CaPb2Br6, Te substituting for Br (next to 3 Pb) in a sheet, 1 in 18 by DFT (LDA) -> electron affinity 6.38 eV
Mg2CuAs2O8 (space group P-1), neutral F interstitial, 26-atom cell by DFT (r2SCAN) -> net spin moment of the cell 1 μB, largest spin moment on one atom 0.696 μB
monoclinic CdMg$_2$Se$_4$Zn (space group Cm), (010) face, 6.3 Å thin film by r2SCAN+D3(BJ) (remark: doubtful: it includes the strain energy of another functional's geometry) -> surface energy 0.55 J/m2
hexagonal Bi$_5$HfLa$_3$ (space group P6$_3$/mcm), Ta at the Hf position, 1-in-4 replacement by OFR2 (remark: doubtful: it includes the strain energy of another functional's geometry) -> substitution energy 1.41 eV
MnNi2 (space group I41/amd), (001) surface, 5.4 Å film by DFT (LDA) -> work function 5.04 eV
triclinic Al$_2$HgSe$_2$Te$_2$ (space group P1) by PET-OMAD-S (machine-learned potential) -> bulk modulus 31 GPa
rhombohedral Ag$_2$Li$_2$P$_2$Sr (space group R$\bar{3}$m), Si at the P position, 1-in-8 replacement by r2SCAN+SOC -> substitution energy 1.49 eV
tetragonal AgCu$_4$Ga$_3$Y$_2$ (space group P$\bar{4}$m2) by BEEF-vdW -> density of states within about 0.4 eV of the Fermi level 0.551 states/eV per atom